DFT results

(100)-oriented Al2 Ca1 Se4 surface (space group I422), 11.2 Å thin film | r2SCAN meta-GGA | ionization potential 6.4 eV
InSb5Se4Te5 (space group Cm), sheet, 2 layers | TASK (remark: doubtful) | ionization potential 4.7 eV